Simulation summary

Compound; System; Functional; Remark; Transition level above valence band of orthorhombic Hf0.5Zr0.5O2 (+2/+1) [eV]; Transition level below conduction band of orthorhombic Hf0.5Zr0.5O2 (+2/+1) [eV]; Transition level above valence band of amorphous Al2O3 (+2/+1) [eV]; Transition level below conduction band of amorphous Al2O3 (+2/+1) [eV]
an O vacancy near the interface of orthorhombic Hf0.5Zr0.5O2(100) on amorphous Al2O3; 1.9 Å into the amorphous Al2O3 from interface 2, at a site bonded to 3 Al; HSE06 hybrid DFT; "one site in one model; a metastable level; not converged with the cell's size; a lower structure may be missing; this method missed its lab check"; 4.67; 0.90; 4.26; 1.18